First-principles data

crystal  symmetry  case  theory  HSE06-calculated depth of the deepest anion vacancy defect level, measured from the nearer of the VBM and CBM [eV]
B-niobium pentoxide  C2/c  O-site vacancy (V_O)  the study of a defect in HSE06 (with r2SCAN's lattice and size correction)  0.63
Ba2Ti3O8  C2/m  O-site vacancy (V_O)  the study of a defect in HSE06 (with r2SCAN's lattice and size correction)  0.77